Compound & System & Theory & Nearest Cu neighbour distance from the N solute [Å] & QTAIM charge of the N solute [e] & Voronoi volume of the N solute [Å³] \\
\hline
Cu (fcc) sigma-3 (111)[1-10] symmetric tilt grain boundary containing N & optimal segregation site, A = 0.66 nm² per solute atom & DFT-r2SCAN & 1.91 & -1.25 & 7.0 \\